DFT results

DFT (r2SCAN) run on cadmium diphosphide (No. 98) finished: largest longitudinal piezoelectric stress constant = 0.00 C/m², longitudinal d_max = 0.0 pC/N, largest shear component of the piezoelectric strain tensor = 6.4 pC/N, magnitude of the hydrostatic piezoelectric coefficient dh = 0.0 pC/N, largest longitudinal piezoelectric voltage constant = 0.0 mV m/N, highest electromechanical coupling constant K² (thickness mode) = 0.0 %
DFT (r2SCAN) run on LiRh3 (Imm2) finished: electron-phonon resistivity at 300 K = 11.0 micro-ohm cm
DFT (r2SCAN) run on Ca2GeB2O7 (No. 113), at 600 K finished: phonon frequency at 50% of cumulative κ_lat (grain size 100 nm) = 94 1/cm, phonon frequency at 90% of cumulative κ_lat (grain size 100 nm) = 260 1/cm
DFT (r2SCAN) run on WMo (No. 65) finished: temperature coefficient of resistance (TCR) at 300 K = 0.38 % per K, ρ(77 K) = 0.62 micro-ohm cm, resistivity of a 8 nm nanowire along the most favorable of the three axes at 300 K = 14 micro-ohm cm, 300 K current-weighted mean free path of conduction electrons = 16 nm, Drude momentum relaxation time at 300 K = 15 fs, electronic thermal conductivity κe at 300 K estimated using the Wiedemann-Franz law = 140 W/(m K)